Within DFT (LDA), anatase TiO2 with 1 Mg for Ti and 2 Sb for Ti in 16 formula units (lowest arrangement found, stress-free, space group C2, the ideal anatase cell's axes a ≤ b, single domain at 0 K and fixed strain) (remark: the same calculation in r2SCAN+rVV10 missed its lab check) is found to have a ΔD/(ε0 ΔE) along b between E = ±1 MV/cm of 40.6, a field-induced polarization at 1 MV/cm along the b axis, for the stiffer field polarity of 3.50 μC/cm², a charged energy density for a b-axis field of 1 MV/cm with the dielectrically stiffer polarity of 1.74 J/cm³, a field-induced polarization at 1 MV/cm along b in the softer sense of 3.51 μC/cm² and a Wst (1 MV/cm, E ∥ b, softer sense) of 1.75 J/cm³. rutile-structured TiO2 with Ti-site co-substitution of 1 Sc and 1 Sb per 16-f.u. supercell (lowest arrangement found, stress-free, space group Fmmm, the ideal rutile cell's axes a ≤ b, single domain at 0 K and fixed strain) was studied in DFT (LDA) (remark: the same calculation in r2SCAN+rVV10 missed its lab check; functionals disagree on whether it's polar; undoped rutile TiO2 comes out much too soft), where its ΔD/(ε0 ΔE) along b between E = ±1 MV/cm equals 182, its electric-field-induced polarisation in the b direction under 1 MV/cm equals 16.05 μC/cm² and its dielectric energy density at an applied field of 1 MV/cm in the b direction equals 6.07 J/cm³. the Ruddlesden-Popper phase Ba5Ti4O13 (stress-free, space group Fmm2, the ideal Ruddlesden-Popper cell's axes a ≤ b, single domain at 0 K and fixed strain) was studied in r²SCAN+rVV10 with PBEsol's Born charges and ε∞ (remark: this method missed its lab check; the cell is polar, so this may be a frozen ferroelectric's response), where its ΔD/(ε0 ΔE) along b between E = ±1 MV/cm equals 51.4, its field-induced polarization at 1 MV/cm along the b axis, for the stiffer field polarity equals 3.42 μC/cm², its charged energy density for a b-axis field of 1 MV/cm with the dielectrically stiffer polarity equals 1.64 J/cm³, its field-induced polarization at 1 MV/cm along b in the softer sense equals 5.50 μC/cm² and its Wst (1 MV/cm, E ∥ b, softer sense) equals 3.15 J/cm³. Ta/N co-doped BaZrO3 perovskite (1 Ta replacing Zr and 1 N replacing O per 8 f.u.) (0 K clamped monodomain response, lowest-energy atomic arrangement found, zero-stress geometry in P4, axes apc ≤ bpc ≤ cpc) was studied in DFT (LDA) (remark: not checked against measurements), where its ΔD/(ε0 ΔE) along b between E = ±1 MV/cm equals 54.3, its electric-field-induced polarisation in the b direction under 1 MV/cm equals 4.72 μC/cm² and its dielectric energy density at an applied field of 1 MV/cm in the b direction equals 2.34 J/cm³.